Calculated properties

| crystal | symmetry | functional | remark | energy of mixing from BaFCl and SrFCl in the P4/nmm structure [meV/atom] |
|---|---|---|---|---|
| BaSr3F4Cl4 | I4mm | PBE+SOC | doubtful: it includes the strain energy of another functional's geometry | 10.02 |